Computed values

When Be4FeGe [#216] is calculated with r²SCAN, the Hill-averaged shear modulus GH is 97.83 GPa, the polycrystalline Young's modulus (Hill) is 243.5 GPa, the elastic modulus C11 is 362.1 GPa, the elastic modulus C12 is 57.37 GPa, the elastic modulus C44 is 72.16 GPa and the Poisson's ratio (Hill) is 0.245.

We ran rSCAN on B1 scandium monoselenide (-4.5% (111) biaxial strain) and found that its computed energy band gap is 0.00 eV.

When Cu5S7Sn2 [#5] is calculated with HSE, the computed energy band gap is 0.00 eV. Experimentally, Cu5S7Sn2 (C2) has an optical gap of 1.45 eV (film, 298 K, slight Cu2-xS impurity, Tauc plot).

When LuScCu2O2Se2 [P4mm] (at 10 GPa) is calculated with HSE, the volumetric change is -8.589 %.

We ran MACE-MPA-0+D3(BJ) (machine-learned potential) on strontium zirconate [#63] and found that its enthalpy of formation is -3.49 eV/atom. Measurements on SrZrO3 (Pnma) find a formation enthalpy of -1767.3 kJ/mol, or -3.6634 eV/atom (298 K).

When Ti4NiGaN2 [P-6m2] (-1.5% uniaxial strain along [1-100]) is calculated with LAK, the N(E) within ~0.2 eV of EF is 0.602 states/eV per atom.

We ran PET-OMat-S (machine-learned potential) on AsAuCuK4P [#8] (at 2 GPa) and found that its atomic volume is 26.4 Å^3/atom.

We ran HSE on Ge6SSe3Te2 [#156] ((0001) plane strained biaxially by +3%, remaining dimensions unchanged) (remark: doubtful: two programs disagree under PBEsol) and found that its total energy per atom referenced to zero strain is 15.66 meV atom⁻¹.

We ran TASK on CuN2P [#122] (+0.8% (100) biaxial strain) (remark: doubtful) and found that its hole effective mass (harmonic mean over directions) is 2.233 m₀.

We ran GGA-PBEsol on CoGeV [#186] and found that its ρ is 7.987 g/cc, its mean nearest-neighbour (NN) spacing is 2.359 Å, its lattice parameter a is 3.920 Å, its cell parameter along the c axis is 5.703 Å and its shortest Co–X distance (X any atom) is 2.323 Å.

We ran mBEEF on Ba2F6Pd [#139] (remark: doubtful: it includes the strain energy of another functional's geometry) and found that its enthalpy of formation is -3.22 eV/atom.

When Cd2CuScTe4 [#121] is calculated with r²SCAN, the atomic volume is 32.8 Å^3/atom.